Computed values

We ran rev-vdW-DF2 on RuF5 adsorbed on Ru(0001) and found that its ΔZPE_ads is 0.01 eV, its adsorbate net charge from Bader charge analysis is -1.45 e, its ΔΦ upon adsorption (1 adsorbate per 1.02 nm²) is 1.15 eV and its wavenumber of the stiffest harmonic adsorbate mode is 604 cm-1.
When MoO2Cl/Mo(110) is calculated with rev-vdW-DF2 (remark: some starts fell apart, so it may be short-lived), the ΔZPE_ads is 0.01 eV, the adsorbate net charge from Bader charge analysis is -1.97 e, the ΔΦ upon adsorption (1 adsorbate per 1.12 nm²) is -0.24 eV and the wavenumber of the stiffest harmonic adsorbate mode is 437 cm-1.
When Cu(acac)2 adsorbed on the Cu(111) surface (acac: acetylacetonate) is calculated with rev-vdW-DF2, the ΔZPE_ads is -0.07 eV, the adsorbate net charge from Bader charge analysis is -0.69 e, the ΔΦ upon adsorption (1 adsorbate per 1.41 nm²) is -0.91 eV and the wavenumber of the stiffest harmonic adsorbate mode is 3099 cm-1.
When CH2CHCCH adsorbed on Ir(211) is calculated with rev-vdW-DF2, the ΔZPE_ads is 0.06 eV, the adsorbate net charge from Bader charge analysis is -0.42 e, the ΔΦ upon adsorption (1 adsorbate per 1.09 nm²) is -0.57 eV and the wavenumber of the stiffest harmonic adsorbate mode is 3013 cm-1.
When MoOI4* on tetragonal MoSi2(110) (Mo/Si termination) is calculated with rev-vdW-DF2, the ΔZPE_ads is 0.03 eV, the adsorbate net charge from Bader charge analysis is -1.75 e, the ΔΦ upon adsorption (1 adsorbate per 1.25 nm²) is 0.76 eV and the wavenumber of the stiffest harmonic adsorbate mode is 526 cm-1.